Calculated properties

crystal, case, theory, remark, "segregation energy from layer 9 to layer 2, negative if favorable [eV]", "segregation energy from layer 9 to layer 3 (between dimer rows), negative if favorable [eV]", "segregation energy from layer 9 to layer 4 (between dimer rows), negative if favorable [eV]", "segregation energy from layer 9 to layer 4 (beneath a dimer row), negative if favorable [eV]", E(layer 6) − E(layer 9) [eV], "surface segregation energy from atomic layer 9 to atomic layer 1 (top layer = 1), with the site's H displaced to the gas as ½ H2, negative if favourable [eV]"
H-passivated diamond(001) (2×1), "neutral Al atom on C's site, 1.01 nm² supercell", HSE06-D3(BJ)//r2SCAN+rVV10, r2SCAN+rVV10 missed its lab check, -3.36, -2.42, -1.38, 1.18, -0.04, -3.89